triclinic In₃ZrF₇ in P1; r2SCAN+rVV10 and r2SCAN; largest longitudinal e 1.20 C/m²; size of hydrostatic d 27.8 pC/N; largest longitudinal g 127 mV m/N; largest thickness coupling k2 10.4 %; largest clamped film e31f 1.24 C/m²; largest harvesting figure 4.7 GPa